DFT results

* a-InGaZnO (In:Ga:Zn = 1:1:4), nearest metal to an H on metal at an O vacancy holding one H (charge -1; with two electrons trapped on metals): HSE06 on r2SCAN geometries (remark: such values missed their lab check; a learned potential made the glass; most sites may ionize in a larger cell; some sites include a lasting rearrangement of the glass; most sites are probably less stable than at charge +1) average absolute value of e²qQ/h (C_Q) for ⁷¹Ga at 5 such sites occupied by gallium 14.5 MHz, lowest absolute value of e²qQ/h (C_Q) for ⁷¹Ga among 5 such sites occupied by gallium 7.5 MHz, ⁷¹Ga QCC magnitude (C_Q), max. of 5 sites where the metal is Ga 24.7 MHz, 1σ site-to-site scatter of the unsigned ⁷¹Ga quadrupole coupling C_Q (e²qQ/h) for 5 sites where the atom in question is Ga 6.2 MHz
* TiN(100) surface with one Ti atom 0.2 Å below it replaced by Ag, Ag displaced from the lattice site after relaxation: rev-vdW-DF2 height of the silver atom over the uppermost atoms of the pristine surface 0.80 angstrom, distance of Ag from the ideal lattice position 0.97 angstrom, r(Ag–nearest N) 2.37 angstrom, net Bader charge of Ag 0.48 e, maximum displacement of the host atoms 0.11 angstrom